First-principles data

Q: What does SevenNet-0+D3(BJ) (machine-learned potential) give for triclinic C₅₂H₃₂N₆ (space group P-1, No. 2) (pressurized to 1 GPa) (remark: without LO-TO splitting)?
A: The highest optical phonon frequency at Γ is 3217 cm^-1.

Task: estimate the MACE-MPA-0 (machine-learned potential) result for Ta5Mn4Ir (space group P4/mmm) (remark: without LO-TO splitting).
Answer: highest optical phonon frequency at Γ 256 cm^-1

Q: What does rVV10 give for C5H5BrNO4Re (space group P-1) (at 2 GPa) (remark: without LO-TO splitting)?
A: The highest optical phonon frequency at Γ is 3248 cm^-1.

Q: What does CHGNet 0.3.0 (machine-learned potential) give for trigonal strontium yttrium iron oxide (Sr₂YFe₃O₉) (space group P-3m1, No. 164) (remark: without LO-TO splitting)?
A: The highest optical phonon frequency at Γ is 503 cm^-1.

Q: What does SevenNet-l3i5 (machine-learned potential) give for cubic V₆CoPd intermetallic (space group Pm-3, No. 200) (remark: without LO-TO splitting)?
A: The highest optical phonon frequency at Γ is 265 cm^-1.

Q: What does r²SCAN give for monoclinic thallium iridium sulfide (Tl₄IrS₄) (space group C2/m, No. 12) (remark: without LO-TO splitting)?
A: The highest optical phonon frequency at Γ is 335 cm^-1.

Q: What does PBEsol give for orthorhombic TiNbRh₆Tl₄ intermetallic (space group Cmmm, No. 65) (remark: without LO-TO splitting)?
A: The highest optical phonon frequency at Γ is 303 cm^-1.

Task: estimate the PBEsol result for trigonal uranium bismuth oxide (UBi₂O₆) (space group P-3m1, No. 164) (remark: without LO-TO splitting).
Answer: highest optical phonon frequency at Γ 632 cm^-1

Task: estimate the r²SCAN+D3(BJ) result for monoclinic C₁₀Br₈N₂ (space group P2₁/c, No. 14) (remark: without LO-TO splitting).
Answer: highest optical phonon frequency at Γ 2150 cm^-1

Task: estimate the PBEsol result for NpSe (space group Fm-3m) (remark: without LO-TO splitting).
Answer: highest optical phonon frequency at Γ 201 cm^-1

Q: What does PBEsol give for FeCu2Ga3 (space group P4/mmm) (remark: without LO-TO splitting)?
A: The highest optical phonon frequency at Γ is 242 cm^-1.

Q: What does r²SCAN give for trigonal francium copper sulfide (FrCu₃S₂) (space group P-3m1, No. 164) (remark: without LO-TO splitting)?
A: The highest optical phonon frequency at Γ is 431 cm^-1.

Task: estimate the PBEsol result for orthorhombic V₂Cu intermetallic (space group Fmmm, No. 69) (remark: without LO-TO splitting).
Answer: highest optical phonon frequency at Γ 301 cm^-1

Task: estimate the MACE-MPA-0 (machine-learned potential) result for orthorhombic CaGdIrPt intermetallic (space group Amm2, No. 38) (remark: without LO-TO splitting).
Answer: highest optical phonon frequency at Γ 185 cm^-1

Q: What does LDA give for tetragonal FeCu₂Ga intermetallic (space group P4/mmm, No. 123) (remark: without LO-TO splitting)?
A: The highest optical phonon frequency at Γ is 284 cm^-1.

Q: What does HSE06+D3(BJ) give for triclinic C₁₈H₁₈Br₂N₂O₂ (space group P-1, No. 2) (pressurized to 2 GPa) (remark: without LO-TO splitting)?
A: The highest optical phonon frequency at Γ is 3446 cm^-1.

Task: estimate the PBEsol result for MoAu2 (space group Immm) (remark: without LO-TO splitting).
Answer: highest optical phonon frequency at Γ 169 cm^-1

Task: estimate the r²SCAN result for orthorhombic ordered Mg₀.₂₅Hg₀.₇₅Se₀.₇₅Te₀.₂₅ (space group Amm2, No. 38) (remark: without LO-TO splitting).
Answer: highest optical phonon frequency at Γ 249 cm^-1

Task: estimate the PET-OMAD-S (machine-learned potential) result for monoclinic Hg₅Al₂ intermetallic (space group C2/c, No. 15) (remark: without LO-TO splitting).
Answer: highest optical phonon frequency at Γ 245 cm^-1

Q: What does HSE06+D3(BJ) give for monoclinic SnNbS₂Se₂ (space group C2/m, No. 12) (remark: without LO-TO splitting)?
A: The highest optical phonon frequency at Γ is 331 cm^-1.

Task: estimate the PBEsol result for orthorhombic Pd₃Al₅ intermetallic (space group Pmmm, No. 47) (remark: without LO-TO splitting).
Answer: highest optical phonon frequency at Γ 363 cm^-1

Task: estimate the SevenNet-l3i5 (machine-learned potential) result for orthorhombic magnesium tungsten manganese boride (MgWMn₂B₄) (space group Pmmm, No. 47) (remark: without LO-TO splitting).
Answer: highest optical phonon frequency at Γ 787 cm^-1

Task: estimate the PBEsol result for orthorhombic Ag₉Au intermetallic (space group Pmmm, No. 47) (remark: without LO-TO splitting).
Answer: highest optical phonon frequency at Γ 177 cm^-1

Task: estimate the PBEsol result for cubic Ag₁₅P₄S₁₆Cl₃ (space group I-43d, No. 220) ((110) plane strained biaxially by +3%, remaining dimensions unchanged) (remark: without LO-TO splitting).
Answer: highest optical phonon frequency at Γ 509 cm^-1